gas-phase dissociative electron attachment e⁻ + Te(iPr)Cl → Te(iPr) + Cl⁻ by r2SCAN-D4//ωB97X-D3(BJ) (remark: not checked against measurements; a structure keeps a stray imaginary mode) -> thermodynamic threshold (T = 0 K) -0.88 eV
the gas-phase ion-pair formation e⁻ + SiPhCl2 → SiCl2⁻ + Ph⁺ + e⁻ by ωB97M-V//ωB97X-D3(BJ) (remark: not checked against measurements) -> thermodynamic threshold (T = 0 K) 9.34 eV
gas-phase dissociative electron attachment e⁻ + W(iPr)F5 → W(iPr)F4 + F⁻ by ωB97M-V//ωB97X-D3(BJ) (remark: not checked against measurements) -> thermodynamic threshold (T = 0 K) 0.87 eV
gas-phase dissociative ionization e⁻ + Mo(CO)(CNMe) → Mo(CO)⁺ + CNMe + 2 e⁻, CNMe: methyl isocyanide by PBE0-D3(BJ)//ωB97X-D3(BJ) (remark: not checked against measurements; a ground state's spin is unsure) -> thermodynamic threshold (T = 0 K) 8.32 eV
gas-phase dissociative ionization e⁻ + BH2(OSiMe3) → BH2 + OSiMe3⁺ (rearranged) + 2 e⁻ by PBE0-D3(BJ)//ωB97X-D3(BJ) (remark: not checked against measurements) -> thermodynamic threshold (T = 0 K) 12.40 eV
e + LaOBr → O + LaBr+ + 2e (dissociative ionization, gas phase) by r2SCAN-D4//ωB97X-D3(BJ) (remark: not checked against measurements) -> thermodynamic threshold (T = 0 K) 13.39 eV
the gas-phase dissociative electron attachment e⁻ + SiF2(OtBu) → SiF(OtBu) + F⁻ by ωB97M-V//ωB97X-D3(BJ) (remark: not checked against measurements) -> thermodynamic threshold (T = 0 K) 0.99 eV
gas-phase dissociative ionization e⁻ + BH3(SMe2) → BH3⁺ + Me2S + 2 e⁻ by ωB97M-V//ωB97X-D3(BJ) (remark: not checked against measurements) -> thermodynamic threshold (T = 0 K) 12.92 eV
electron-induced cleavage of a free Al(CF3)3 molecule into neutral Al(CF3)2, the CF3⁺ fragment ion and 2 outgoing electrons by B2GP-PLYP-D3(BJ)//ωB97X-D3(BJ) (remark: not checked against measurements) -> thermodynamic threshold (T = 0 K) 12.18 eV
gas-phase ion-pair formation e⁻ + Ta(NtBu)(NEt2) → Ta(NEt2)⁻ + NtBu⁺ (rearranged) + e⁻ by PBE0-D3(BJ)//ωB97X-D3(BJ) (remark: not checked against measurements) -> thermodynamic threshold (T = 0 K) 11.49 eV
gas-phase dissociative electron attachment e⁻ + PhOMe → C7H7O⁻ (SMILES [CH2]Oc1ccccc1) + H, parent molecule: anisole by PBE0-D3(BJ)//ωB97X-D3(BJ) (remark: not checked against measurements) -> thermodynamic threshold (T = 0 K) 3.57 eV
electron-induced cleavage of a free W(CO)3(N2) molecule into neutral W(CO)3, the N2⁺ fragment ion and 2 outgoing electrons by B2GP-PLYP-D3(BJ)//ωB97X-D3(BJ) (remark: not checked against measurements) -> thermodynamic threshold (T = 0 K) 16.68 eV